Calculated properties

Si: silicon with 1 B and 3 N added, and 3 Si removed, structure 5ab357; r²SCAN; relative energy (starting structure = 0) 0.16 eV